Calculated properties

HSE06 predicts that low-density a-InGaZnO4 (5.53 g/cm³) with interstitial O (at a site where it rests at charge 0 as a peroxide ion, with O bonded to Zn at 1.89 Å, In at 2.10 Å, and O bonded to Ga at 1.88 Å, Zn at 2.13 Å) (remark: a learned potential made the glass; not checked against measurements, and a related check on crystals missed; a single hole may be bound too weakly; one site in one model; includes a lasting rearrangement of the glass) has a transition level ε(0/-1) measured down from the CBM of 0.49 eV, a transition level ε(-1/-2) measured down from the CBM of 1.23 eV, a transition level ε(0/-1) measured from the VBM of 1.91 eV and a transition level ε(-1/-2) measured from the VBM of 1.18 eV.